{"compound": "YMnInSe3", "space_group": "Cmcm", "method": "DFT-r2SCAN", "mean spins with what they induce (Mn) [μB]": 4.89}
{"compound": "La2MgZn16", "space_group": "R3m", "method": "DFT-r2SCAN", "mean Bader basin volume (La) [Å³]": 22.5, "mean Bader basin volume (Mg) [Å³]": 6.0, "mean Bader basin volume (Zn) [Å³]": 16.5}